Calculated properties

formula, space group, system, expt., functional, remark, result
CaAl2O4, P21/c, -, -, hybrid DFT (HSE06), -, net moment 0.00 μB per atom
Ba2TaS4, I4/mmm, (001) surface, -, r2SCAN+rVV10, -, surface energy 0.49 J/m²
AgAlS2, P3m1, "wavelength: 193, thickness: 2000, diameter: 50, bias: 3, gap: HSE06, bands: hse06", -, AMSET (on HSE06's bands), -, mobility of electrons in the photodiode 53.0 cm²/(V s); mobility of holes in the photodiode 8.8 cm²/(V s)
ZrBiO4, P-1, -, -, DFT (r2SCAN), -, density 7.60 g/cm³; energy above competing phases 44 meV/atom; cohesive energy 5.60 eV/atom
Sc4ZrN5, I4/m, spin-orbit: if heavy, -, DFT (r2SCAN), -, "phonon-limited resistivity at 300 K along the best direction in r2SCAN, with any correction for spin-orbit coupling 11.65 μΩ cm; ratio of the highest to the lowest resistivity by direction in r2SCAN, with any correction for spin-orbit coupling 1.02; phonon-limited resistivity at 77 K by Ziman's formula in r2SCAN, with any correction for spin-orbit coupling 0.34 μΩ cm; rise of the phonon-limited resistivity with temperature at 300 K in r2SCAN, with any correction for spin-orbit coupling 0.538 % per K; Drude lifetime of the electrons at 300 K in r2SCAN, with any correction for spin-orbit coupling 19.9 fs; plasma energy in r2SCAN, with any correction for spin-orbit coupling 4.57 eV"
beta-ruthenium tetraphosphide, P-1, -, -, r2SCAN+rVV10, -, energy of formation -0.54 eV per atom
Gd2SeI2, R-3m, -, -, r2SCAN+rVV10, -, free path beyond which half of the heat is carried at 300 K by the Boltzmann equation in r2SCAN 46.3 nm; share of the heat-carrying phonons' scattering that is by four-phonon collisions at 300 K by the Boltzmann equation in r2SCAN 10.5 %
Sc6AsS5, C2/m, -, -, DFT (r2SCAN), -, least plasma energy over polarisations 5.16 eV; ratio of the second-greatest to the greatest of the three principal plasma energies 0.99; share of sunlight that a flat surface absorbs 37 %; transmittance of daylight through a film 200 nm thick 1 %; plasmonic quality −ε1/ε2 at 555 nm 0.38; reflectance at 555 nm 30 %
Al16Ru7Zr6, Fm-3m, -, -, DFT (PBEsol), -, "mean linear thermal expansion at 300 K in the full quasi-harmonic approximation by PBEsol 9.6 10⁻⁶/K; share of the positive part of the expansion at 300 K that modes with a negative Grüneisen parameter cancel, by PBEsol 1 %"
ZrBi12O20, I23, -, -, r2SCANh, -, static permittivity 58.6
NaAlSi2N4, I-4, (101) surface, -, DFT (r2SCAN), may be polar, surface energy 1.90 J/m²
alpha-tin(II) selenide, Pnma, "gap: HSE06, wavelength: 589, thickness: 500", refractive index = 3.8 (at 589 nm), "r2SCAN+rVV10 with independent particles and HSE06's gap, at long wavelengths", -, long-wave refractive index by independent particles 3.841; long-wave birefringence by independent particles 0.189